Q: What does r2SCAN give for the Σ51 (551)[1-10] symmetric tilt grain boundary in rock-salt HfN (remark: not checked against measurements; a lower structure may exist)?
A: The work of decohesion to relaxed, pristine free surfaces is 3.40 J m⁻².

Q: What does LAK on r2SCAN geometries give for an O atom (bonded to 1 In, 2 Ga and 1 Zn; 2.74 Å from the defect) at an O vacancy holding two H (charge 0; as two H on metals; the missing O was bonded to 2 In, 1 Ga and 1 Zn; nearest metals Zn at 1.9 Å, Ga at 2.1 Å, In at 2.5 Å, In at 3.1 Å and In at 3.6 Å) in a-InGaZnO (In:Ga:Zn = 3:2:1) (remark: such values missed their lab check; a learned potential made the glass)?
A: The ¹⁷O C_Q is 1.52 MHz.

Q: What does r2SCAN+rVV10//rev-vdW-DF2 give for the reaction Rh(cod)(Cp)* → Rh(Cp)* + cod* on Rh(111) precovered with 3.8 NH per nm² (1.57 nm² cell, cod: 1,5-cyclooctadiene) (remark: the same calculation in rev-vdW-DF2 missed its lab check on clean surfaces' barriers; the energy of spin polarization is rev-vdW-DF2's; DFT didn't follow the whole path; the slab's lower magnetic state isn't used; it binds differently on the clean surface; the clean surface's value is doubtful)?
A: The ΔE_TS relative to the clean surface (gas-phase reference for both) is 0.75 eV.

Task: estimate the PBEsol on HSE06 geometries result for C_Si in beta-Si₃N₄ (charge +1, spin 1/2, about Cs symmetry, nucleus: Si with 4 N at 1.72 to 1.73 Å, 1.72 Å from the atom with the most spin) (remark: the isotropic part lacks core polarization).
Answer: ²⁹Si a_iso 23.4 MHz and ²⁹Si dipolar hyperfine coupling T (A∥ = a_iso + 2T) 0.76 MHz

Task: estimate the ωB97M-V//ωB97X-D3(BJ) result for gaseous Ag(MeCp)⁺ (rearranged, cation of: (methylcyclopentadienyl)silver).
Answer: ground-state multiplicity 2

Task: estimate the PBE0-D3(BJ)//ωB97X-D3(BJ) result for the gas-phase dissociative electron attachment e⁻ + HfPh(OMe)3 → Hf(OMe)3⁻ + Ph (remark: not checked against measurements).
Answer: thermochemical threshold at 0 K 3.43 eV

Q: What does HSE06 on r2SCAN+rVV10 geometries give for a free-standing (110) film of 6 cation layers cut from polar orthorhombic (Pca21) ZrO2 (polar axis c, bare) (remark: not checked against measurements; the k-mesh can miss a band edge)?
A: The mean electron affinity χ of the two faces, referenced to the bulk conduction band minimum is 1.29 eV.

Task: estimate the harmonic transition-state theory on r2SCAN+rVV10//rev-vdW-DF2 result for the reaction HI* + O* → OH* + I* on Mo(111) (remark: the same calculation in rev-vdW-DF2 missed its lab check on barriers).
Answer: log10 of the site-normalized forward rate constant in s⁻¹ at unit coverages, 200 °C 8.4, log10 of the site-normalized forward rate constant in s⁻¹ at unit coverages, 300 °C 9.2, log10 of the site-normalized forward rate constant in s⁻¹ at unit coverages, 400 °C 9.7 and log10 k_b (s⁻¹ per site, unit coverages) at 300 °C -7.5

Q: What does PBEsol on rescaled r2SCAN geometries give for a freestanding [100]-oriented nanowire, 0.47 nm in diameter, of RuSi (Pm-3m, no. 221) (4 atoms/cell, cell formula Ru₂Si₂) (remark: this method missed its lab check on elements' work functions)?
A: The Φ is 4.16 eV.

Task: estimate the r2SCAN+rVV10 result for adsorbed HF on the clean (001) face of tetragonal W₂N (isostructural with β-Mo₂N) (adsorbed without dissociation, 0.68/nm²) (remark: the surface is metastable, as it has a lower form; at best metastable, as a reacted form is lower in r2SCAN+rVV10).
Answer: surface distortion energy 0.04 eV, adsorbate strain energy (distortion/interaction analysis) 0.06 eV, E_int between the deformed adsorbate and surface -0.72 eV, E_c^nl contribution to E_ads -0.12 eV, ΔZPE of adsorption 0.02 eV and top harmonic vibrational wavenumber of the adsorbate 3054 cm^-1

Task: estimate the r2SCAN result for low-density a-InGaZnO₄ (5.24 g/cm³) with interstitial O (peroxide site, bond lengths at q = 0: O–In 2.14 and 2.15 Å on one end, O–Zn 2.04 Å and O–In 2.28 Å on the other) (remark: a learned potential made the glass; not checked against measurements, and a related check on crystals missed; a single hole may be bound too weakly; one site in one model; includes a lasting rearrangement of the glass).
Answer: U_eff -0.45 eV

Q: What does ωB97M-V//ωB97X-D3(BJ) give for the gas-phase dissociative electron attachment e⁻ + Ru(Me-amd)(CO) → Ru(CO) + Me-amd⁻ (Me-amd: N,N'-dimethylacetamidinato) (remark: not checked against measurements)?
A: The thermochemical threshold at 0 K is 1.74 eV.